Computed values

Compound & Space group & Case & Method & Remark & Result \\
\hline
Si & Fd-3m & interstitial Li at the 30° Shockley partial, Burgers vector 1/6⟨112⟩, line along ⟨110⟩, glide plane (111), core structure: glide set, with its core atoms paired along the line, one defect per 15.4 Å of line & r2SCAN & this method missed its lab check & binding energy to the dislocation in charge state +1 (positive = attractive) 0.48 eV \\
OH-terminated anatase TiO$_2$(001) (4.7 terminal OH nm⁻²) & - & N atom (bonded to 3 C, and to Ti of the surface) of intact adsorbed NEt3, surface coverage 0.78 nm⁻² & r²SCAN ΔSCF on r²SCAN+rVV10 geometries & the real surface's full reconstruction is left out; at best metastable, as a reacted form is lower & N 1s BE (vs. E$_{vac}$ of the adsorbate-free surface, one-point calibration to experiment) 404.58 eV \\
N_O defect in a-Ga-Zn-O (Ga/Zn = 2/1) & - & substitution at O sites coordinated to 2 Ga and 2 Zn, mean of 3 sites & HSE06 & a learned potential made the glass; not checked against measurements, and a related check on crystals missed & (−/+) charge transition level above the VBM 1.60 eV \\
bare (111)-oriented rhodium surface & - & surface Rh atom (bonded to 9 Rh, and to O of the adsorbate; 0.1 Å above the adsorbate-free surface's top heavy atom) beside reacted MoOCl4 (split into Cl2MoO (on Rh) and 2 × Cl (on Rh)), surface coverage 1.01 nm⁻² & RPBE ΔSCF on r²SCAN+rVV10 geometries & its lab check passed, but had no case like this; other products may be lower & E$_B$(Rh 3d5/2) (E$_F$ = 0, calibrated to one experimental line) 307.09 eV; E$_B$(Rh 3d5/2) − E$_B$(substrate Rh 3d5/2) -0.13 eV \\
Al_Ta at the (10-11) twin boundary of WC-type TaN & - & Ta substitutional site, 1.0 Å off the boundary plane, 1 solute/0.90 nm² & r2SCAN & not checked against measurements & impurity segregation energy with respect to a substitutional lattice site in bulk TaN (negative if bound) -0.68 eV \\
α-alumina & #167 & point defect Sc$_{\mathrm{Al}}$, charge -1, spin 1/2, about C1 symmetry, nucleus: Al with 6 O at 1.84 to 2.00 Å, 2.84 Å from the atom with the most spin, mean of 2 alike & PBEsol on HSE06 geometries & - & ²⁷Al nuclear quadrupole coupling constant (NQCC) 2.12 MHz; net spin within the atom's Voronoi cell 0.005 electrons \\
AuAl$_2$ (purple plague) & #225 & isolated [110] wire in vacuum, 0.47 nm in diameter,, periodic Al$_3$Au cell of 4 atoms, current parallel to the wire, at 300 K & RPBE on rescaled r²SCAN geometries & not checked against measurements; partly reconstructed from the ideal cut & Sharvin conductance 2.96 G₀; area-specific ballistic conductance G$_{bal}$/A 1.31 ×10¹⁵ S/m²; specific ballistic conductance (G/A) divided by its bulk value 1.88; σ/σ$_{bulk}$ (same constant τ) 1.62 \\
monoclinic zirconia & #14 & point defect Se$_{\mathrm{O}}$, 3-fold Zr-coordinated O site, mean distance 2.09 Å, total magnetic moment 1 μB for q = +3 and 0 μB for q = +2 & r2SCAN & it has rearranged away from the named sites; one charge is never the lowest (negative U); such barriers missed their lab check, and real ones can be far lower & E$_b$,n (classical, CC diagram, q = +3 before capture) 1.73 eV; Marcus-theory energy barrier to electron capture, initial charge +3 1.89 eV \\
beta-silicon carbide & - & point defect W$_{\mathrm{Si}}$, 3C polytype, charge 0, spin 1, about Td symmetry, nucleus: Si with 4 C at 1.88 to 1.89 Å, 6.18 Å from the atom with the most spin, mean of 12 alike & r²SCAN on HSE06 geometries & - & net spin within the atom's Voronoi cell 0.002 electrons \\
loss of one H atom from adsorbed Ru(CH$_2$CHCHCH$_2$)(CO)$_3$ to the Ru(0001) surface, leaving Ru(CH$_2$CHCHCH)(CO)$_3$* and H*, at a NH precoverage of 7.5 per nm² & - & simulation cell of 1.59 nm² in the surface plane & harmonic transition-state theory on RPBE//rev-vdW-DF2 & a ligand is bound by another atom than usual; the layer has a lower arrangement that the search missed; may be too fast, as any rise to the separated fragments isn't counted; the reactant is unbound in this method, so this means little & log10 of the forward rate coefficient in s⁻¹ at 200 °C 5.6; log10 of the forward rate coefficient in s⁻¹ at 300 °C 6.8; log10 of the forward rate coefficient in s⁻¹ at 400 °C 7.7 \\
(111) surface of SrF$_2$ & - & reaction Sr(dmae)* + F* + Hdmae(g) → Sr(dmae)2* + HF(g) (dmae = 2-dimethylaminoethoxide) at a top Sr atom (originally bonded to 7 F), lateral cell area of 1.29 nm² & rev-vdW-DF2//r²SCAN+rVV10 & not checked against measurements; crowded by its periodic images & energy of reaction for ligand uptake 0.35 eV \\
amorphous phase of In-Ga-Zn-O with 2:1:3 cation stoichiometry & - & O atom (bonded to 2 Ga and 2 Zn; 2.02 Å from the defect) at an O vacancy (charge +2; the missing O was bonded to 2 Ga and 2 Zn; nearest metals Ga at 1.9 Å, Zn at 2.4 Å, Ga at 2.4 Å, Zn at 2.5 Å and Zn at 3.6 Å) & r2SCAN & such values missed their lab check; a learned potential made the glass; includes a lasting rearrangement of the glass & C_Q(¹⁷O) -3.20 MHz; asymmetry parameter of the nuclear quadrupole interaction 0.79 \\
SiH2Cl adsorbed on Si-terminated NbSi2(10-12) precovered with 16.3 F per nm² & - & 1.53 nm² cell & rev-vdW-DF2 & this method missed its lab check on clean surfaces; the surface itself rearranges; the layer rearranges into a higher form than its reference, and a lower one may exist; the layer has a lower arrangement that the search missed; may include a further rebuilding of the surface & reaction energy to form it from the gases SiH$_4$, HCl and H$_2$ -0.08 eV; weakening of adsorption relative to the clean surface (positive if weaker) 1.70 eV \\
3C-gallium phosphide & - & Te$_{\mathrm{P}}$–H$_{\mathrm{i}}$ complex, charge +1, spin 1/2, about Cs symmetry, nucleus: P with 1 H at 1.50 Å and 4 Ga at 2.36 to 2.62 Å, 2.62 Å from the atom with the most spin & HSE06 & this charge is never the stable one & net spin within the atom's Voronoi cell 0.088 electrons; s-projected spin magnetization within the atom's PAW sphere 0.003 electrons; l = 1 component of the spin population in the atom's PAW sphere -0.025 electrons; integrated d spin density inside the atomic PAW sphere 0.047 electrons \\
hydroxylated α-cristobalite SiO$_2$(101) (single silanols, 4.9 OH/nm²) & - & band of the torsion of OH bonded to Si (the higher in wavenumber of 2 such; one mode per cell) at the reacting site after the step Hf-O-H* + GaMe3 → Hf-O-GaMe2* + CH4 (earlier: HfCl4 binds at O-H and loses Cl as HCl, then H2O replaces the grafted group's Cl with OH, releasing HCl (three times)), lateral cell size 1.6 nm² & r²SCAN+rVV10 & such values missed their lab check in r2SCAN+rVV10; the product may have lower forms & vibrational frequency in the harmonic approximation 899 1/cm \\
solid Sc(C13H28N3)(C5H5)2 (C13H28N3 has SMILES CC(C)N=C([N-]C(C)C)N(C(C)C)C(C)C) & - & P21/c molecular solid, 4 f.u. in each primitive cell, hypothetical packing borrowed from the analogous yttrium compound & rev-vdW-DF2 & - & dens. 1.222 g/cc; unique-axis length 29.071 Å \\
bare Al(111) & - & surface Al atom (bonded to 5 Al, and to O and C of the adsorbate; 0.4 Å above the adsorbate-free surface's top heavy atom) beside reacted Mo(CO)6 (split into C6MoO5 (on Al) and O (on Al)), coverage 0.91 per nm² & r²SCAN+rVV10 & other products may be lower & lower end of the Al–Al bond-length range 2.78 Å; largest bond length d(Al–Al) 2.98 Å; Al–O(ads) bond length 1.83 Å; Al–C(ads) bond length 1.92 Å \\
SiF$_4$ adsorbed at the bare (0001) face of β-Si$_3$N$_4$ & - & molecular adsorbate, areal density 0.67 nm⁻² & ωB97M-V//r²SCAN+rVV10 & not checked against measurements; partly dissociated, with a bond stretched by over 18%; the surface is metastable, as it has a lower form; at best metastable, as a reacted form is lower in r2SCAN+rVV10 & E$_{slab}$+ads − E$_{slab}$ − E$_{ads}$,free -0.96 eV \\
amorphous InGaO_x (In/Ga = 1/1) & - & 14 O atoms (those within 4 Å of the defect) at interstitial H (charge -1; as H on metal; nearest metals In at 1.8 Å, Ga at 2.9 Å, Ga at 3.0 Å, Ga at 3.2 Å and Ga at 3.3 Å) & r2SCAN & not checked against measurements; a learned potential made the glass; usually not the lowest form at this charge; without the cell's charged background, about 0.2 eV higher per unit of positive charge & average O 1s XPS binding-energy shift (initial-state approximation, referenced to the same atoms without the defect) -0.19 eV \\
O interstitial near the amorphous HfO$_2$/amorphous InGa$_3$Zn$_2$O$_8$ interface & - & depth of 0.7 Å in amorphous HfO$_2$ from interface 1, 2 O neighbor(s) in charge state +2, 2 Hf and 2 Zn neighbor(s) in charge state -2 & HSE06 & one site in one model; this method missed its lab check & isotropic O-17 hyperfine coupling constant of the atom with the largest spin density, charge state -1 -66.4 MHz \\
surface reaction SiHCl$_3$* → SiHCl$_2$* + Cl* over IrSi(011), Si-terminated, axes b < a < c, with a preadsorbed Ir density of 19.1 per nm² & - & simulation cell of 1.57 nm² in the surface plane & harmonic transition-state theory on RPBE//rev-vdW-DF2 & the surface itself rearranges; the saddle is mainly another motion than the bond's breaking & log10 of the reactive sticking coefficient at 300 °C -10.9 \\
reaction Ti(N(CH3)2)3(Cp)* → Ti(N(CH3)2)3* + (Cp)* on Si-terminated C54-TiSi2(111) precovered with 7.7 CH3 per nm² & - & simulation cell of 1.82 nm² in the surface plane & harmonic transition-state theory on rev-vdW-DF2 & this method missed its lab check on clean surfaces' barriers; the surface itself rearranges; only an estimate, as no saddle converged; may be too fast, as any rise to the separated fragments isn't counted & log10 of the unblocked reaction probability per gas-surface encounter at 300 °C (no blocking by the layer) -19.1 \\
O interstitial near the amorphous HfO$_2$/amorphous InGaZnO$_4$ interface & - & depth of 4.5 Å in amorphous InGaZnO$_4$ from interface 2, 2 O neighbor(s) in charge state +2, 1 In and 2 Zn neighbor(s) in charge state -2 & TASK & one site in one model; the defect moves or rebonds away from this site; not converged with the cell's size; its depth differs with its charge; the same calculation in HSE06 missed its lab check & effective Hubbard correlation energy U of the defect at charge -1 0.18 eV \\
clean TiN(100) & - & one impact of a neutral 25 eV Kr atom, θ = 0°, impact parameters 1.08 Å to the topmost N and 1.12 Å to Ti 0.2 Å below the top, T = 0 K, depth z positive into the slab from the highest host atom, z < 0 above it & r²SCAN molecular dynamics & one trajectory, not a mean & projectile depth d(t = 51.3 fs) -0.82 Å; projectile depth d(t = 92.9 fs) -0.54 Å; projectile depth d(t = 157.5 fs) -1.69 Å; projectile depth d(t = 174.3 fs) -2.32 Å; projectile depth d(t = 190.5 fs) -3.00 Å; projectile depth d(t = 219 fs) -4.22 Å \\
amorphous phase of In-Ga-Zn-O with 1:3:6 cation stoichiometry & - & O atom (bonded to 2 Ga and 1 Zn; to 2 Ga and 2 Zn without the defect; 3.16 Å from the defect) at an O vacancy with one H 2.5 Å away (charge -1; as H on metal; the missing O was bonded to 1 Ga and 2 Zn; the metals nearest to the vacant site are Zn at 1.3 Å, Ga at 1.7 Å, Ga at 2.8 Å, Zn at 2.9 Å and Zn at 3.4 Å) & r2SCAN & not checked against measurements; a learned potential made the glass; metals trap two of the electrons, and in HSE06 such forms are almost never as stable as charge +1; without the cell's charged background, about 0.2 eV higher per unit of positive charge; with the core hole its sign may differ & initial-state O 1s core-level shift (CLS) from the mean O binding energy in the defect-free film 0.05 eV; initial-state O 1s core-level binding energy shift relative to the same atom in the defect-free structure 0.01 eV \\
bixbyite In2O3 & Ia-3 & Te on O's site, net spin 0 μB at charge +4 and 1 μB at charge +3 & r2SCAN & it has rearranged away from the named sites; one charge is never the lowest (negative U); such values missed their lab check & Franck–Condon shift d$_{FC}$ in charge state +4, from the geometry of charge state +3 1.03 eV; mean number of phonons emitted (Huang–Rhys factor) on relaxing in charge state +4 from the charge +3 geometry 41; ħΩ (charge +4, +4/+3 configuration coordinate) 22 meV; ħΩ (charge +3, +4/+3 configuration coordinate) 20 meV \\
aqueous protolysis reaction [Ce(HSO$_4$)(H$_2$O)$_7$]³⁺ ⇄ [Ce(SO$_4$)(H$_2$O)$_7$]²⁺ + H⁺ & - & ligand, in any protonation state: sulfate & PBE0-D3(BJ)/SMD//B3LYP-D4 with 12 explicit outer waters & the same calculation in ωB97M-V/SMD missed its lab check; the method's mean absolute error on like measurements is 2.2 log units & acid ionization constant (pK_a) at 25 °C -6.9 \\
amorphous InGaZnO$_4$ with a surface OH density of 6.9 nm⁻² & - & N atom (in C8H19N2OW; bonded to C and W) of the adsorbed product of the step O-W(NtBu)2(NMe2)* + H2O → O-W(NtBu)2(OH)* + HNMe2 (earlier: W(NtBu)2(NMe2)2 binds at O-H and loses NMe2 as HNMe2), surface coverage 0.86 nm⁻² & r²SCAN ΔSCF on r²SCAN+rVV10 geometries & not checked against measurements; one small patch, and a learned potential made the glass; the surface is metastable, as it has a lower form; the product may have lower forms & core-level N 1s binding-energy shift (relative to N bonded to C and W in gaseous W(NtBu)2(NMe2)2) 0.31 eV; initial-state part of the N 1s shift (relative to N bonded to C and W in gaseous W(NtBu)2(NMe2)2) 1.06 eV; final-state (screening) part of the N 1s shift (relative to N bonded to C and W in gaseous W(NtBu)2(NMe2)2) -0.75 eV \\
amorphous InZnO_x (In/Zn = 5/1) & - & 11 O atoms (those within 4 Å of the defect) at interstitial H (charge -1; as H on metal; nearest metals Zn at 1.8 Å, In at 2.0 Å, In at 3.3 Å, In at 3.3 Å and In at 3.4 Å) & r2SCAN & not checked against measurements; a learned potential made the glass; usually not the lowest form at this charge; without the cell's charged background, about 0.2 eV higher per unit of positive charge & average O 1s XPS binding-energy shift (initial-state approximation, referenced to the same atoms without the defect) -0.18 eV \\
TaSi$_2$ (tantalum disilicide) & #180 & vacancy-assisted Rh migration, Ta-substitutional, in a pair with V_Ta, rich limits at Δμ$_i$ = 0 or zero vacancy formation energy, whichever is reached first, without other compounds & r2SCAN & this method missed its lab check; an upper bound; a lower path may be missing; diffusion in real samples may be far faster & Ta-rich activation energy for diffusion via equilibrium vacancies 8.69 eV; Si-rich activation energy for diffusion via equilibrium vacancies 7.31 eV \\
CH3 adsorbed on Ni-terminated δ-Ni2Si(100) (axes b < a < c) precovered with 2.9 CH2CHCH2 per nm² & - & 1.05 nm² cell & r²SCAN+rVV10//rev-vdW-DF2 & the same calculation in rev-vdW-DF2 missed its lab check on clean surfaces & chemisorption or physisorption energy (negative if bound) -2.00 eV; weakening of adsorption relative to the clean surface (positive if weaker) 0.15 eV \\
amorphous In-Ga-Zn oxide (In:Ga:Zn = 2:1:1) & - & O atom (neighbours Ga at 1.83 Å (which has 4 O), In at 2.10 Å (2 O), In at 2.12 Å (6 O); 3.21 Å from the defect) at an O vacancy holding one H (charge 0; as H on metal; the missing O was bonded to 1 In, 1 Ga and 1 Zn; nearest metals Ga at 1.7 Å, Zn at 1.9 Å, In at 2.5 Å, In at 3.7 Å and In at 3.9 Å) & HSE06 on r²SCAN geometries & not checked against measurements; a learned potential made the glass; it may ionize in a larger cell; this form is never the stable one in HSE06 & contact hyperfine parameter for O-17 -55.0 MHz; smallest-magnitude principal component of the oxygen-17 hyperfine interaction -46.0 MHz; principal value of A(¹⁷O) with the second-largest magnitude -46.7 MHz; largest-magnitude ¹⁷O A-tensor principal component -72.2 MHz \\